formula; symmetry; case; method; result; observed
TaGe2; Fddd; -; optB88-vdW; lowest optical phonon at the zone centre (negative if imaginary) 77.75 cm⁻¹; -
HP-clinoenstatite MgSiO3; -; 2 GPa; DFT (PBEsol); lowest optical phonon at the zone centre (negative if imaginary) 161.0 cm⁻¹; -
AlMg2LiSe4; I-4; -; r2SCAN meta-GGA; "lowest optical phonon at the zone centre (negative if imaginary) 83.96 cm⁻¹; mean electronic relative permittivity 4.403; long-wavelength refractive index (mean over directions) 2.098; birefringence (extraordinary less ordinary index) -0.007"; -
Nb3MoC2N2; P3m1; -; DFT (PBEsol); "lowest optical phonon at the zone centre (negative if imaginary) 130.5 cm⁻¹; resistivity from phonons at 300 K (in the basal plane) 18.48 μΩ cm; resistivity from phonons at 300 K (along c) 154.2 μΩ cm; electron-phonon coupling constant λ 0.254; electrons' mean free path at 300 K 8.167 nm"; -
IrZnF6; R-3; -; r2SCAN meta-GGA; lowest optical phonon at the zone centre (negative if imaginary) 136.4 cm⁻¹; -
Sn2Ni3Cu3; Fmmm; +1.5% (100) biaxial strain; PET-OMat-S (machine-learned potential); lowest optical phonon at the zone centre (negative if imaginary) 51.01 cm⁻¹; -
Zn2AuGe; P63/mmc; -; SevenNet-l3i5 (machine-learned potential); lowest optical phonon at the zone centre (negative if imaginary) -52.11 cm⁻¹; -
Th2NiMgN4; Pmm2; -; HSE06 hybrid DFT; lowest optical phonon at the zone centre (negative if imaginary) 49.37 cm⁻¹; -
NiSnSb; F-43m; -; DFT-LDA; lowest optical phonon at the zone centre (negative if imaginary) 123.8 cm⁻¹; -
Ca2HfS4; I4/mmm; -; DFT (PBEsol); lowest optical phonon at the zone centre (negative if imaginary) -115.6 cm⁻¹; -
Sc2S3; Immm; with the lattice vectors of Sc2Se3; r2SCAN meta-GGA; lowest optical phonon at the zone centre (negative if imaginary) 86.53 cm⁻¹; -
Ni4TaHfSi4; Cmmm; 15 GPa; PET-OMAD-S (machine-learned potential); lowest optical phonon at the zone centre (negative if imaginary) 91.30 cm⁻¹; -
Al3Ru4Ti; I4/mmm; -; DFT (PBEsol); lowest optical phonon at the zone centre (negative if imaginary) 154.8 cm⁻¹; -
hcp Ru; -; uniaxial strain ∥ [11-20]: +1.5%; HSE06 hybrid DFT; lowest optical phonon at the zone centre (negative if imaginary) 211.5 cm⁻¹; -
SnTi4AgC2; P-6m2; -; DFT (PBEsol); "lowest optical phonon at the zone centre (negative if imaginary) 60.20 cm⁻¹; resistivity from phonons at 300 K (in the basal plane) 26.58 μΩ cm; resistivity from phonons at 300 K (along c) 86.45 μΩ cm; electron-phonon coupling constant λ 0.383; electrons' mean free path at 300 K 5.719 nm"; -
GaMn2Re; Fm-3m; -; DFT (PBEsol); lowest optical phonon at the zone centre (negative if imaginary) 116.8 cm⁻¹; -
Pt4Rh3Ru; P4/mmm; -; PET-OMAD-S (machine-learned potential); lowest optical phonon at the zone centre (negative if imaginary) 89.02 cm⁻¹; -
chalcopyrite GaAgS2; I-42d; uniaxial strain ∥ [001]: -1.5%; r2SCAN meta-GGA; "lowest optical phonon at the zone centre (negative if imaginary) 33.41 cm⁻¹; mean electronic relative permittivity 6.231; long-wavelength refractive index (mean over directions) 2.496"; unstrained GaAgS2 (chalcopyrite, I-42d): electronic permittivity = 5.7, refractive index = 2.4
CsLiGeF6; P312; -; DFT (PBEsol); "lowest optical phonon at the zone centre (negative if imaginary) 49.79 cm⁻¹; mean electronic relative permittivity 2.009; long-wavelength refractive index (mean over directions) 1.417; birefringence (extraordinary less ordinary index) 0.012"; -
Ba3La; Pmm2; -; HSE06 hybrid DFT; lowest optical phonon at the zone centre (negative if imaginary) 23.20 cm⁻¹; -
rock-salt CrC; -; +1.6% (110) biaxial strain; r2SCAN meta-GGA; lowest optical phonon at the zone centre (negative if imaginary) 382.1 cm⁻¹; -
NiCuAl; Cmcm; -; r2SCAN meta-GGA; lowest optical phonon at the zone centre (negative if imaginary) 82.63 cm⁻¹; -
Cu2ZrAs2; P-3m1; -; SG4; lowest optical phonon at the zone centre (negative if imaginary) 85.72 cm⁻¹; -
ZnSiAs2; R3m; -1% (11-20) biaxial strain; PET-MAD-S 1.6 (machine-learned potential); lowest optical phonon at the zone centre (negative if imaginary) 63.66 cm⁻¹; -